Simulation summary

iodine-passivated Si(100)-2×1 surface with one iodine atom on each dimer atom, etch step (*Si)2(*SiI)SiI + HI(g) → (*Si)(*SiI)SiI2 + *SiH (HI breaking the Si-Si back bond), A_cell = 1.18 nm² by HSE06-D3(BJ)//r²SCAN+rVV10 with a ωB97M-V cluster correction (remark: not checked against measurements; includes the strain of a crowded layer) → adsorption energy before reaction (negative if bound) -0.24 eV, reaction energy (from the separated reactants to the product) 1.08 eV
α-cristobalite SiO2(101) with 4.9 single silanols per nm², etch step (*O)3SiF + MeOH(g) → (*O)2SiF(OCH3) + *OH (MeOH breaking the Si-O back bond), 1.63 nm² cell by HSE06-D3(BJ)//r²SCAN+rVV10 with a CCSD(T) cluster correction (remark: not checked against measurements) → adsorption energy before reaction (negative if bound) -0.71 eV, reaction energy (from the separated reactants to the product) 0.51 eV